According to ωB97X-D3(BJ), gaseous HfCp(NH2)3 (name: triamido(cyclopentadienyl)hafnium) has a widest N–Hf–N angle of 113 degrees.